DFT results

| Crystal | System | Method | Remark | Result |
|---|---|---|---|---|
| Si(100) (2×1) reconstructed surface with every dimer atom capped by one H | reaction SiH3Me → SiH2Me* + H* (opening one of the surface's Si-Si bonds; SiH3Me = methylsilane), slab cell with a surface area of 1.18 nm² | optB88-vdW//r²SCAN+rVV10 | not checked against measurements | reaction energy before product desorption, relative to the separated reactants -0.36 eV |
| reaction Ru(chd)(CO)2* → Ru(CO)2* + chd* on Ru(0001) | chd: 1,3-cyclohexadiene | RPBE//rev-vdW-DF2 | this method puts whole depositions too far uphill | energy of reaction with all species adsorbed separately 0.41 eV |
| ring-opening step cyclo[CCCCHCHCH]* -> CCHCHCHCC* on the Mo(321) surface | - | rev-vdW-DF2 | not checked against measurements | energy of reaction with all species adsorbed separately -0.93 eV |
| clean tungsten (110) surface | reaction Hf(NMe2)4 → C8H23HfN4* + H* (by C-H scission; Hf(NMe2)4 = tetrakis(dimethylamido)hafnium) at a full inhibitor layer of 1-hexyne (bound by BuCCH → C6H9* + ½ H2; 5.4 per nm²), less one molecule per cell,, slab cell with a surface area of 1.48 nm² | rev-vdW-DF2//r²SCAN+rVV10 | not checked against measurements; a product has no bond to the surface, and might desorb | reaction energy before product desorption, relative to the separated reactants 0.44 eV |
| N(CH3)2* decomposition to CH3NCH2* + H* over Mo/N-terminated β-Mo2N(001) | - | rev-vdW-DF2 | not checked against measurements | energy of reaction with all species adsorbed separately -0.66 eV |
| non-crystalline SiO2 | reaction Si-O + H2 → Si-H + H-O of one molecule with one Si-O bond, lowest among the bonds of this kind examined | rev-vdW-DF2 on r²SCAN+rVV10 geometries | the same calculation in r2SCAN+rVV10 missed its lab check on reaction energies; a learned potential made the glass | E(product) − E(empty glass) − E(free molecule) 0.31 eV |
| the reaction CH3* + O* → CH2* + OH* on Ir(211) | - | rev-vdW-DF2 | not checked against measurements | energy of reaction with all species adsorbed separately -0.15 eV |
| conversion of Ti(CH3C(CH2)CH3)I3* to TiI3* plus CH3C(CH2)CH3* on the Al3Ti(110) slab terminated by aluminum | - | rev-vdW-DF2 | this method puts whole depositions too far uphill | energy of reaction with all species adsorbed separately -0.16 eV |
| Rh(cyclo-CCH2CH2CHCHCH2CH2CH)* → Rh* + cyclo-CCH2CH2CHCHCH2CH2CH* on Rh(211) | - | optB88-vdW//rev-vdW-DF2 | this method puts whole depositions too far uphill | energy of reaction with all species adsorbed separately 0.28 eV |